Crystal; Space group; Method; Remark; MgC2–CaC2 mixing energy (P42/mnm endmembers as reference) [meV atom⁻¹]
Ca7MgC16; Fmmm; HSE06; doubtful: the cell and its end members may not have kept one structure; 7.138